## PrHo₃S₆ (space group P2₁/m), substitutional nitrogen impurity at the sulfur site, Wyckoff site 2e at 0.39, 0.25, 0.56, growth conditions giving the lowest defect formation energy
r²SCAN with HSE06 band edges results
remark: further charges may be stable
formation energy at the VBM for charge state +1: 2.86 eV
formation energy at the VBM for charge state 0: 2.17 eV
formation energy at the VBM for charge state -1: 2.37 eV

## Sr₃Al₂Ge₂ (space group Immm), Pd in dilute solid solution
DFT-r2SCAN results
remark: it replaces Al; with a chemical potential of -0.41 eV for the replaced atom
solution enthalpy referenced to the pure solute element: -0.76 eV

## WSi2O6 (space group C2/c), (11-1) surface, ending in O over Si, from the bulk band edges
DFT-HSE06 results
electron affinity (EA): 4.97 eV

## GdPdSb(10-10) (space group P6₃mc), terminated by PdSb over 2 Gd
DFT-r2SCAN results
work function: 4.43 eV

## chalcopyrite AgGaSe2 (space group I-42d), (101) surface, ending in Ag over Se and, on the other side, ending in Se over Ga
DFT-r2SCAN results
averaged surface energy E_surf: 0.36 J m⁻²
mean direction-averaged surface stress (tensile positive): 0.0 N/m

## sinoite (Si₂N₂O), complex of a substitutional aluminum impurity at the silicon site and oxygen on the nitrogen site
DFT-HSE06 results
remark: the host may rearrange around Al_Si–O_N(-2)
net spin magnetic moment ms at defect charge -2: 0 μ_B

## o-HfO₂ (space group Pca2₁), complex of a substitutional magnesium impurity at the hafnium site and a substitutional titanium impurity at the hafnium site
DFT-HSE06 results
remark: the host may rearrange around Mg_Hf–Ti_Hf(0); the host may rearrange around Mg_Hf(0)
Eb (positive means attraction) for neutral pair from neutral constituents: 0.98 eV

## Ir, vacancy-assisted diffusion of substitutional aluminum on iridium sites
DFT-r2SCAN results
3D migration barrier: 2.38 eV
energy of the highest saddle point for an impurity jump: 0.68 eV
diffusional activation energy: 4.03 eV
E_form(vacancy): 1.58 eV
solute-vacancy binding energy (positive = attractive): -0.07 eV

## Si₃N₄ (space group P6₃/m), diffusion of interstitial titanium, β-phase, q=+2, unpaired electrons: 2
DFT-r2SCAN results
E_mig along [0 0 1]: 0.67 eV

## Mg₂GeO₄ (space group Imma), germanium self-interstitial
r²SCAN with HSE06 band edges results
remark: further charges may be stable
(+4/+2) charge transition level above the VBM: 3.35 eV
(+4/+2) charge transition level below the CBM: 1.57 eV
(+2/0) charge transition level above the VBM: 4.10 eV
(+2/0) charge transition level below the CBM: 0.82 eV

## γ′-Fe₃PdN(110), terminated by half a plane of Fe over FePdN
DFT-r2SCAN results
direction-averaged surface stress (tensile positive): 0.3 N/m

## Sr₂TiO(PO₄)₂ (space group Cc), strontium self-interstitial, in the growth environment that most promotes this defect
r²SCAN with HSE06 band edges results
remark: further charges may be stable
formation energy at the VBM for charge state +2: -1.79 eV
formation energy at the VBM for charge state +1: 1.37 eV